DFT results

r²SCAN+D3(BJ)-ATM gives neutral In on the As site (In_{As}) (site 1 of 5) in monoclinic In2Ga2BAs5 in Cm, No. 8 (supercell size: 50 atoms, reference: pure elements) (remark: doubtful: it includes the strain energy of another functional's geometry) an E_f of 1.5 eV.